Calculated properties

With GAM, we obtain for CsCo2P2 (space group I4/mmm) a N(E) within ~0.2 eV of EF of 0.651 states/eV per atom, a Hill shear modulus of 32.36 GPa, a polycrystalline Young's modulus (Hill) of 80.41 GPa, an elastic tensor component C11 of 126.5 GPa, an elastic tensor component C12 of 23.54 GPa and an elastic tensor component C13 of 25.87 GPa.
Calculations on NbMnTe4 (space group #10) with r2SCAN+SOC yield a N(E) within ~0.2 eV of EF of 0.394 states/eV per atom, a largest atomic spin magnetic moment of 3.830 Bohr magnetons and a magnitude of the largest atomic orbital magnetic moment of 0.044 Bohr magnetons.
Calculations on Ti2Se (space group #194) (on the lattice of Zr2Se) with r²SCAN yield a N(E) within ~0.2 eV of EF of 1.017 states/eV per atom.
With HISS, we obtain for LaAg2SnGe (space group I4mm) a N(E) within ~0.2 eV of EF of 0.186 states/eV per atom.
With PBEsol, we obtain for Sc2CuPd (space group Fm-3m) (on the lattice of Sc2PtPd) a N(E) within ~0.2 eV of EF of 0.739 states/eV per atom, an avg. Fermi velocity vF of 4.879 10⁵ m/s, a ħω_p (directional average) of 5.574 eV and a ρ0λ averaged over transport directions of 8.612 10⁻¹⁶ Ω m².
With HSE06, we obtain for ScNi2Pb (space group #225) a N(E) within ~0.2 eV of EF of 0.413 states/eV per atom, an avg. Fermi velocity vF of 5.744 10⁵ m/s, a Hill shear modulus of 49.20 GPa, a polycrystalline Young's modulus (Hill) of 130.7 GPa, an elastic tensor component C11 of 167.4 GPa and an elastic tensor component C12 of 106.1 GPa.
Calculations on Ta (space group #229) (+6.75% shear strain between [110] and [001]) with mBEEF yield a N(E) within ~0.2 eV of EF of 1.345 states/eV per atom, an avg. Fermi velocity vF of 6.050 10⁵ m/s, a strain energy of 16.25 meV per atom and a shearing stress (τ) of 3.871 GPa.
Calculations on Ti3S2Se2Te2 (space group #156) with HSE06+D3(BJ) yield a N(E) within ~0.2 eV of EF of 0.234 states/eV per atom.
Calculations on ZnSnTe2 (space group #166) with HSE06 yield a N(E) within ~0.2 eV of EF of 0.122 states/eV per atom.
With LDA, we obtain for Sc6RhP2 (space group #189) a N(E) within ~0.2 eV of EF of 1.341 states/eV per atom.
With r²SCAN, we obtain for In3Al2N3As2 (space group #160) (at 1.5 GPa) a N(E) within ~0.2 eV of EF of 0.117 states/eV per atom.
Calculations on YPtAuAg (space group #119) (-0.5% uniaxial strain along [001]) with HSE06 yield a N(E) within ~0.2 eV of EF of 0.344 states/eV per atom, an avg. Fermi velocity vF of 6.358 10⁵ m/s, a strain energy of 0.213 meV per atom and a uniaxial stress (tension positive) of -0.628 GPa.
With LDA, we obtain for MoSi (space group #63) a N(E) within ~0.2 eV of EF of 0.538 states/eV per atom and an avg. Fermi velocity vF of 3.369 10⁵ m/s.
With HSE06, we obtain for Pb4C3Ge (space group #121) a N(E) within ~0.2 eV of EF of 0.032 states/eV per atom.
Calculations on Ti3Pt2Au (space group #123) (on the lattice of Sc3Pt2Au) with HSE06 yield a N(E) within ~0.2 eV of EF of 0.414 states/eV per atom, a spin polarisation in the vicinity of the Fermi level of -15.94 % and a largest atomic spin magnetic moment of 1.393 Bohr magnetons.
Calculations on Nb4SiGeC2 (space group P-6m2) with rSCAN yield a N(E) within ~0.2 eV of EF of 0.344 states/eV per atom.
With MS1, we obtain for alpha-Sn a N(E) within ~0.2 eV of EF of 0.060 states/eV per atom.
Calculations on Mn3PtN antiperovskite (on the lattice of Mn3CuN) with AM05 yield a N(E) within ~0.2 eV of EF of 0.822 states/eV per atom, a spin polarisation in the vicinity of the Fermi level of 39.14 % and a largest atomic spin magnetic moment of 3.017 Bohr magnetons.
Calculations on TaNbCu3Ru3 (space group #99) with r²SCAN yield a N(E) within ~0.2 eV of EF of 0.675 states/eV per atom.
With HSE06, we obtain for Ba2Au2Sn (space group Immm) (-3% biaxial strain in the (100) plane) a N(E) within ~0.2 eV of EF of 0.241 states/eV per atom, a strain energy of 12.81 meV per atom and a mean in-plane stress σ∥ (positive = tensile) of -2.424 GPa.
With r2SCAN+D3(BJ)+SOC, we obtain for Zr3S3Se2Te (space group #156) (-2.4% biaxial strain in the (0001) plane, other dimensions held) a N(E) within ~0.2 eV of EF of 0.183 states/eV per atom, a strain energy of 12.06 meV per atom and a mean in-plane stress σ∥ (positive = tensile) of -3.524 GPa.
With GFN1-xTB (tight binding), we obtain for SiGe4C (space group P3m1) (+2.25% uniaxial strain along [1-100], other dimensions held) a N(E) within ~0.2 eV of EF of 0.123 states/eV per atom, a strain energy of 2.919 meV per atom and a uniaxial stress (tension positive) of 1.890 GPa.
With HSE06, we obtain for SrAuLiSi2 (space group I-4m2) a N(E) within ~0.2 eV of EF of 0.282 states/eV per atom, a Hill shear modulus of 49.83 GPa, a polycrystalline Young's modulus (Hill) of 120.2 GPa, an elastic tensor component C11 of 125.8 GPa, an elastic tensor component C12 of 24.24 GPa and an elastic tensor component C13 of 45.31 GPa.
Calculations on In2S (space group #63) with r2SCAN+D4+SOC yield a N(E) within ~0.2 eV of EF of 0.199 states/eV per atom.
With AM05+SOC, we obtain for LaPt4Zn (space group #187) a N(E) within ~0.2 eV of EF of 0.686 states/eV per atom.
With LDA, we obtain for Cd3SnS4 (space group #123) a N(E) within ~0.2 eV of EF of 0.151 states/eV per atom.
Calculations on TaVWRu (space group #99) (-1.5% uniaxial strain along [110]) with rev-vdW-DF2 yield a N(E) within ~0.2 eV of EF of 0.515 states/eV per atom, an avg. Fermi velocity vF of 3.276 10⁵ m/s, a strain energy of 2.951 meV per atom and a uniaxial stress (tension positive) of -4.076 GPa.
Calculations on Cd3S2Se (space group #71) (at 1 GPa) with WC yield a N(E) within ~0.2 eV of EF of 0.187 states/eV per atom.
With PBEsol, we obtain for Ti2ZrRh (space group #123) a N(E) within ~0.2 eV of EF of 1.055 states/eV per atom, an avg. Fermi velocity vF of 2.861 10⁵ m/s, a Hill shear modulus of 47.46 GPa, a polycrystalline Young's modulus (Hill) of 127.8 GPa, an elastic tensor component C11 of 183.6 GPa and an elastic tensor component C12 of 144.9 GPa.
With mBEEF, we obtain for CdSnTe2 (space group #166) (on the lattice of MgSnTe2) a N(E) within ~0.2 eV of EF of 0.246 states/eV per atom and an avg. Fermi velocity vF of 6.015 10⁵ m/s.
Calculations on VTaP2 (space group #44) (on the lattice of VMoP2) with r²SCAN yield a N(E) within ~0.2 eV of EF of 0.197 states/eV per atom, an avg. Fermi velocity vF of 2.853 10⁵ m/s, a ħω_p (directional average) of 1.746 eV and a ρ0λ averaged over transport directions of 71.96 10⁻¹⁶ Ω m².
Calculations on B19 NbPt (+5.4% shear strain between [010] and [001]) with HSE06 yield a N(E) within ~0.2 eV of EF of 0.620 states/eV per atom, an avg. Fermi velocity vF of 5.044 10⁵ m/s, a strain energy of 8.841 meV per atom and a shearing stress (τ) of 3.020 GPa.